## hydroxylated α-Al2O3(0001), with 15.3 bridging OH per nm², C atom (in C4H10AlO4; bonded to 3 H and C; one of 2 alike) of the adsorbed product of the step O-AlMe(OiPr)* + O3 → O-Al(OiPr)(OOOMe)* (earlier: AlMe2(OiPr) monomer binds at O-H and loses Me as CH4), coverage 0.73 per nm²
r2SCAN ΔSCF on r2SCAN+rVV10 geometries results
remark: its lab check passed, but had no case like this; the product may have lower forms
C 1s core ionization energy (relative to the vacuum level of the surface with no adsorbate, calibrated using one experimental peak): 288.99 eV

## (2×2)-O/Ru(0001) (0.25 ML, hcp hollow), C atom (bonded to 3 H and F) of intact adsorbed CH3F, θ = 0.99 nm⁻²
RPBE ΔSCF on r2SCAN+rVV10 geometries results
remark: its lab check passed, but had no case like this
C 1s core-level binding energy (CLBE, Fermi-level reference, aligned to one measured peak): 286.72 eV

## fluorinated monoclinic HfO2(-111) surface (18.3 F/nm²), C atom (bonded to H, O and 2 C) of intact adsorbed AlMe2(OiPr), θ = 0.76 nm⁻²
HSE06 ΔSCF on r2SCAN+rVV10 geometries results
remark: its lab check passed, but had no case like this; the surface is metastable, as it has a lower form; a bond of the surface opens
C 1s core ionization energy (relative to the vacuum level of the surface with no adsorbate, calibrated using one experimental peak): 293.96 eV

## clean anatase TiO2(101), C atom (bonded to 2 H, C and Ga; one of 3 alike) of intact adsorbed GaEt3, θ = 0.86 nm⁻²
r2SCAN ΔSCF on r2SCAN+rVV10 geometries results
remark: its lab check passed, but had no case like this
C 1s core ionization energy (relative to the vacuum level of the surface with no adsorbate, calibrated using one experimental peak): 288.46 eV

## bare Si(100) slab with p(2×2) dimer buckling, C atom (bonded to 2 H, N and C; C-N 1.49 Å, C-C 1.52 Å; one of 2 alike) of intact adsorbed Zr(NEtMe)4, θ = 0.42 nm⁻²
r2SCAN ΔSCF on r2SCAN+rVV10 geometries results
remark: its lab check passed, but had no case like this; partly dissociated, with a bond stretched by over 18%
C 1s core ionization energy (relative to the vacuum level of the surface with no adsorbate, calibrated using one experimental peak): 290.89 eV

## α-cristobalite SiO2(101) with 2.4 OSiMe3 and 2.4 OH per nm², C atom (in a molecule with no bond to the surface; bonded to 2 H, O and C) of intact adsorbed BuOH, coverage 0.61 per nm²
r2SCAN ΔSCF on r2SCAN+rVV10 geometries results
remark: its lab check passed, but had no case like this; one of several forms of this termination
C 1s core ionization energy (relative to the vacuum level of the surface with no adsorbate, calibrated using one experimental peak): 291.01 eV

## β-Si3N4(0001) slab terminated by 6.0 NH2 and 6.0 NH per square nanometer of surface, C atom (in C8H21N3Ta; bonded to 3 H and C; one of 5 alike) of the adsorbed product of the step N-Ta(NtBu)(NEt2)2* + NH3 → N-Ta(NtBu)(NH2)(NEt2)* + HNEt2 (earlier: Ta(NtBu)(NEt2)3 binds at N-H and loses NEt2 as HNEt2), θ = 0.67 nm⁻²
r2SCAN ΔSCF on r2SCAN+rVV10 geometries results
remark: its lab check passed, but had no case like this; the product may have lower forms
C 1s core ionization energy (relative to the vacuum level of the surface with no adsorbate, calibrated using one experimental peak): 289.01 eV

## clean Cu2O(111) slab, C atom (in C5HF6O2; bonded to O and 2 C; one of 2 alike) of reacted hexafluoroacetylacetone (enol) (split into C5HF6O2 (on Cu) and H (on O)), θ = 0.81 nm⁻²
r2SCAN ΔSCF on r2SCAN+rVV10 geometries results
remark: its lab check passed, but had no case like this; another termination may be more stable; the surface is metastable, as it has a lower form; includes a rearrangement of the slab; other products may be lower; less sure, as electrons probably drifted into a level that the hole pulls down
C 1s core ionization energy (relative to the vacuum level of the surface with no adsorbate, calibrated using one experimental peak): 291.37 eV

## Ta2O5 (amorphous, 4.7 surface OH per nm²), C atom (bonded to 3 H and C) of intact adsorbed EtOH, θ = 0.79 nm⁻²
HSE06 ΔSCF on r2SCAN+rVV10 geometries results
remark: its lab check passed, but had no case like this; one small patch, and a learned potential made the glass; the surface is metastable, as it has a lower form
C 1s core ionization energy (relative to the vacuum level of the surface with no adsorbate, calibrated using one experimental peak): 289.98 eV

## clean C54-TiSi2(001) slab, C atom (bonded to H, 2 C and Ru; one of 3 alike) of intact adsorbed RuCp2, θ = 0.64 nm⁻²
r2SCAN ΔSCF on r2SCAN+rVV10 geometries results
remark: its lab check passed, but had no case like this; the thin slab distorts; the surface is metastable, as it has a lower form; partly dissociated, with a bond stretched by over 18%; a bond of the surface opens
C 1s core-level binding energy (CLBE, Fermi-level reference, aligned to one measured peak): 284.20 eV

## clean, distorted cubic TaN(100) surface, C atom (bonded to 3 H and Ga, and to Ta of the surface; one of 2 alike) of intact adsorbed GaMe3, θ = 0.65 nm⁻²
PBEsol ΔSCF on r2SCAN+rVV10 geometries results
remark: its lab check passed, but had no case like this; the thin slab distorts; the surface is metastable, as it has a lower form; the slab is probably too thin, so it may be 0.4 eV off
C 1s core-level binding energy (CLBE, Fermi-level reference, aligned to one measured peak): 284.75 eV

## hydroxylated (-111) face of monoclinic-phase ZrO2 bearing 4.5 bridging OH groups per square nanometer, C atom (bonded to 2 H, O and C) of intact adsorbed SiMe3(OEt), θ = 0.75 nm⁻²
r2SCAN ΔSCF on r2SCAN+rVV10 geometries results
remark: its lab check passed, but had no case like this; a bond of the surface opens
C 1s core ionization energy (relative to the vacuum level of the surface with no adsorbate, calibrated using one experimental peak): 291.82 eV